First-principles data

r2SCAN+rVV10 run on non-crystalline Ta2O5-Nb2O5-ZrO2-HfO2 (molar ratio 43.2:16.8:24:16) (remark: a learned potential made the glass) finished: harmonic phonon specific heat at 500 K = 0.397 J/(g K), harmonic phonon specific heat at 600 K = 0.411 J/(g K)